DFT results

- Pt in Fm-3m, interstitial F at the 60° dislocation with Burgers vector b = 1/2⟨110⟩, 1/2⟨110⟩(111) slip system, dislocation line along ⟨110⟩, one defect every 8.3 Å along the dislocation: DFT-PBEsol F nearest-neighbour distance at the dislocation core 2.13 Å, Loewdin partial charge of the fluorine atom at the dislocation core -0.52 e, distance of the lowest-energy site from the dislocation core centre 3.0 Å, excess Voronoi cell volume at its preferred segregation site in the solute-free core 4.6 %